DFT results

1. gaseous VCl3(NMe2)⁺, singlet, cation of: trichloro(dimethylamido)vanadium: ωB97X-D3(BJ) shortest V-Cl distance (center to ligand) 2.061 Å, longest V-Cl distance (center to ligand) 2.088 Å, V-N distance 1.727 Å, smallest Cl-V-Cl angle 110 degrees, largest Cl-V-Cl angle 111 degrees, smallest Cl-V-N angle 107 degrees